Calculated properties

formula	case	method	remark	r(Ge-Si) [angstrom]	Ge-Ge bond length (min) [angstrom]	largest bonded Ge–Ge distance [angstrom]	Ge(surface)-W(adsorbate) bond distance [angstrom]
bare Si0.5Ge0.5(100), with buckled dimers (p(2×2))	surface Ge atom (bonded to Si and 3 Ge, and to W of the adsorbate; 1.7 Å below the adsorbate-free surface's top heavy atom) beside reacted WF6 (split into F5W (on Ge and Si) and F (on Si)), coverage 0.82 per nm²	r2SCAN+rVV10	one random arrangement of the alloy; other products may be lower	2.43	2.47	2.51	2.91